Simulation summary

| Crystal | Space group | Theory | Atomic volume [A^3/atom] |
|---|---|---|---|
| tetragonal vanadium silicide V2Si | I4/mcm | optPBE-vdW | 13.4 |